Calculated properties

At the DFT (PBEsol) level, GaNbO4 (gallium niobate) (space group #13) shows a Debye temperature from elastic constants of 554.8 K. At the hybrid DFT (HSE06) level, ZnCoTa2 (space group #123) shows a Debye temperature from elastic constants of 313.7 K. At the DFT (PBEsol) level, La8As2Te4SeS (space group C2/m) shows a Debye temperature from elastic constants of 246.8 K. At the MACE-MPA-0 (machine-learned potential) level, InGaAlTe4 (space group P-4) (P-4 order with 67% unlike pairs) (remark: doubtful) shows a Debye temperature from elastic constants of 141.1 K. According to DFT (r2SCAN), BaSiOSe2 (space group #19) (cell parameters taken from SrSiOSe2) has a Debye temperature from elastic constants of 248.5 K. At the SOGGA level, MgCs2Ge (space group #63) shows a Debye temperature from elastic constants of 120.5 K. At the DFT (PBEsol) level, PdTiGe (space group #62) shows a Debye temperature from elastic constants of 412.4 K. At the DFT (PBEsol) level, AgPd2Mg (space group #123) shows a Debye temperature from elastic constants of 304.0 K. According to GAM, TlAg2CsSe2 (space group #164) has a Debye temperature from elastic constants of 142.9 K. At the DFT (PBEsol) level, Ca2CN2H2 (space group #164) (cell parameters taken from Sr2CN2H2) shows a Debye temperature from elastic constants of 432.2 K. At the DFT (r2SCAN) level, PdK2S2 (space group #36) shows a Debye temperature from elastic constants of 242.0 K. At the DFT (r2SCAN) level, Cd2GeO4 (cadmium orthogermanate) (space group #55) (cell parameters taken from Cd2SnO4) shows a Debye temperature from elastic constants of 348.0 K. According to DFT (PBEsol), ZnSrC2O6 (space group #148) has a Debye temperature from elastic constants of 417.4 K. At the DFT (r2SCAN) level, PdTl2F6 (space group P-3m1) shows a Debye temperature from elastic constants of 174.8 K. According to AM05, CdHg2ZnS4 (space group P3m1) has a Debye temperature from elastic constants of 194.5 K. According to DFT (PBEsol), BiPd3 (space group #139) has a Debye temperature from elastic constants of 205.2 K. According to DFT (PBEsol), Au2MgCa2 (space group #71) has a Debye temperature from elastic constants of 204.6 K. At the PET-MAD-S 1.6 (machine-learned potential) level, Al6PAs2Sb3 (space group #8) shows a Debye temperature from elastic constants of 330.8 K. According to MACE-MPA-0 (machine-learned potential), Sn5Ge2Si3 (space group Imm2) has a Debye temperature from elastic constants of 210.4 K. According to DFT (r2SCAN), NaLiMnS2 (space group Cm) has a Debye temperature from elastic constants of 374.5 K. At the DFT (PBEsol) level, Cu3RhLa4 (space group #25) shows a Debye temperature from elastic constants of 158.4 K. At the DFT (r2SCAN) level, Pt3Ag2IrMo2 (space group #25) (cell parameters taken from Mo2IrCo2Pt3) shows a Debye temperature from elastic constants of 344.0 K. According to DFT (PBEsol), RhCoMnHf (space group #216) has a Debye temperature from elastic constants of 315.7 K. According to DFT (r2SCAN), AgGaClBr3 (space group P1) has a Debye temperature from elastic constants of 98.64 K.